Task: estimate the PBEsol result for Ag8B3C (Pm-3m).
Answer: D(E) averaged from about 0.4 eV below to about 0.4 eV above EF 0.440 states/eV per atom

Task: estimate the PBEsol result for ZrVAs (Fmmm).
Answer: D(E) averaged from about 0.4 eV below to about 0.4 eV above EF 0.627 states/eV per atom and maximum zone-centre vibrational frequency of the computational cell 311.5 cm^-1